First-principles data

Q: What does rev-vdW-DF2 give for Ti₂GeC MAX phase?
A: The unit cell dimension a is 3.078 Å and the c-axis lattice parameter is 12.908 Å.
When it is measured, a = 3.078, c = 12.934 Å (298 K).

Task: estimate the r²SCAN+D4 result for CeCu₂Si₂ [I4/mmm, #139].
Answer: unit cell dimension a 4.048 Å and c-axis lattice parameter 9.890 Å
In experiments on CeCu2Si2 (I4/mmm), a = 4.094, c = 9.93 Å (ThCr2Si2 type, 298 K).